{"formula": "WPd2", "sg": "Immm", "case": "(013) surface", "xc": "DFT (PBEsol)", "vacuum work function [eV]": 5.06}
{"formula": "rhodium zirconium silicide Rh₂ZrSi", "sg": "Cmcm", "case": "(021)-oriented surface", "xc": "r2SCAN meta-GGA", "vacuum work function [eV]": 3.80}
{"formula": "Sc₃Cu intermetallic", "sg": "Pnma", "case": "(100)-oriented surface", "xc": "r2SCAN meta-GGA", "vacuum work function [eV]": 2.62}
{"formula": "AuCu3-type Sn₃Yb(211)", "xc": "r2SCAN meta-GGA", "vacuum work function [eV]": 3.86}
{"formula": "Zr₆ON₅(101̄)", "sg": "C2/m", "xc": "r2SCAN meta-GGA", "vacuum work function [eV]": 2.07}
{"formula": "Zr2Co2In", "sg": "P4/mbm", "case": "(110) surface", "xc": "r2SCAN meta-GGA", "vacuum work function [eV]": 4.03}
{"formula": "Nb₅Ge₃C(0001)", "sg": "P6₃/mcm", "xc": "r2SCAN meta-GGA", "vacuum work function [eV]": 3.70}
{"formula": "CsHg₃Bi intermetallic", "sg": "Cmcm", "case": "(201)-oriented surface", "xc": "r²SCAN+rVV10", "vacuum work function [eV]": 3.44}
{"formula": "MgNiIn₄ intermetallic", "sg": "I4/mcm", "case": "(211)-oriented surface, NM calculation", "xc": "r²SCAN+rVV10", "vacuum work function [eV]": 3.95}
{"formula": "molybdenum manganese boride Mo₂MnB₂", "sg": "P4/mbm", "case": "(301)-oriented surface", "xc": "r2SCAN meta-GGA", "vacuum work function [eV]": 4.39}
{"formula": "Li₂SrMg₂ intermetallic", "sg": "R3̄m", "case": "(011̄5)-oriented surface", "xc": "r2SCAN meta-GGA", "vacuum work function [eV]": 3.04}
{"formula": "thorium tungsten boride ThWB₄", "sg": "Cmmm", "case": "(110)-oriented surface", "xc": "r2SCAN meta-GGA", "vacuum work function [eV]": 3.89}
{"formula": "scandium hafnium silicide ScHf₅Si₄", "sg": "P4/m", "case": "(310)-oriented surface", "xc": "r2SCAN meta-GGA", "vacuum work function [eV]": 3.81}
{"formula": "iron gallium silicide Fe₅Ga₂Si", "sg": "C2/m", "case": "(100)-oriented surface", "xc": "r2SCAN meta-GGA", "vacuum work function [eV]": 4.13}
{"formula": "Nb₃Al₂ intermetallic", "sg": "P4/mbm", "case": "(210)-oriented surface", "xc": "r2SCAN meta-GGA", "vacuum work function [eV]": 4.11}
{"formula": "La₂Pt₄Cu₃ intermetallic", "sg": "Cmce", "case": "(041)-oriented surface", "xc": "r2SCAN meta-GGA", "vacuum work function [eV]": 3.70}
{"formula": "Li5Mg2Ag5", "sg": "C2/m", "case": "(010) surface", "xc": "r2SCAN meta-GGA", "vacuum work function [eV]": 3.41}
{"formula": "niobium subcarbide(001)", "sg": "Pnma", "xc": "r2SCAN meta-GGA", "vacuum work function [eV]": 3.68}
{"formula": "NbMo4", "sg": "C2/m", "case": "(20-1) surface", "xc": "r2SCAN meta-GGA", "vacuum work function [eV]": 4.10}
{"formula": "Sc₄IrIn₃ intermetallic", "sg": "P4/mmm", "case": "(110)-oriented surface", "xc": "r²SCAN+rVV10", "vacuum work function [eV]": 3.93}
{"formula": "ScZr4N4", "sg": "I4/m", "case": "(001) surface", "xc": "r2SCAN meta-GGA", "vacuum work function [eV]": 2.60}
{"formula": "Hf2NiAs", "sg": "P21/m", "case": "(100) surface, no spin", "xc": "r²SCAN+rVV10", "vacuum work function [eV]": 4.32}
{"formula": "TaIr8", "sg": "I4/mmm", "case": "(211) surface", "xc": "r2SCAN meta-GGA", "vacuum work function [eV]": 4.91}
{"formula": "LaPdCd₂ intermetallic", "sg": "Cmcm", "case": "(113)-oriented surface", "xc": "r²SCAN+rVV10", "vacuum work function [eV]": 3.75}